First-principles data

We ran transition-state theory on RPBE with PBEsol's prefactor on one adsorbed ruthenium atom at a step with a triangular microfacet (B type) on the (111) surface of rhodium (remark: the same calculation in r2SCAN+rVV10 missed its lab check on barriers; the adatom is metastable, as it's lower once it enters or rearranges the surface; functionals disagree on its spin) and found that its on-terrace surface-diffusion hopping rate per path at 25 °C is 1.1e+09 s⁻¹, its on-terrace surface-diffusion hopping rate per path at 100 °C is 5.3e+09 s⁻¹, its on-terrace surface-diffusion hopping rate per path at 250 °C is 3.1e+10 s⁻¹ and its on-terrace surface-diffusion hopping rate per path at 400 °C is 8.4e+10 s⁻¹.
We ran transition-state theory on PBEsol with r²SCAN+rVV10's prefactor on an isolated Ir adatom at an Zn-alloyed A-type step edge on Ir(111) (Zn in alternate edge sites) (remark: the same calculation in r2SCAN+rVV10 missed its lab check on barriers; the adatom is metastable, as it's lower once it enters or rearranges the surface; the added element's arrangement is assumed) and found that its on-terrace surface-diffusion hopping rate per path at 25 °C is 2900 s⁻¹, its on-terrace surface-diffusion hopping rate per path at 100 °C is 180000 s⁻¹, its on-terrace surface-diffusion hopping rate per path at 250 °C is 2.1e+07 s⁻¹ and its on-terrace surface-diffusion hopping rate per path at 400 °C is 2.9e+08 s⁻¹.
We ran transition-state theory on r²SCAN+rVV10 with PBEsol's prefactor on a single titanium adatom at an A-type step, with its square microfacet, on Ru(0001) (remark: this method missed its lab check on barriers; the slab's magnetism may be an artefact) and found that its on-terrace surface-diffusion hopping rate per path at 25 °C is 5.7e+06 s⁻¹, its on-terrace surface-diffusion hopping rate per path at 100 °C is 8.5e+07 s⁻¹, its on-terrace surface-diffusion hopping rate per path at 250 °C is 1.9e+09 s⁻¹ and its on-terrace surface-diffusion hopping rate per path at 400 °C is 1.1e+10 s⁻¹.
We ran transition-state theory on r²SCAN+rVV10 on an isolated W adatom at a close-packed step edge of Mo(110) (remark: this method missed its lab check on barriers; the slab's magnetism may be an artefact) and found that its on-terrace surface-diffusion hopping rate per path at 25 °C is 0.48 s⁻¹, its on-terrace surface-diffusion hopping rate per path at 100 °C is 160 s⁻¹, its on-terrace surface-diffusion hopping rate per path at 250 °C is 110000 s⁻¹ and its on-terrace surface-diffusion hopping rate per path at 400 °C is 4.4e+06 s⁻¹.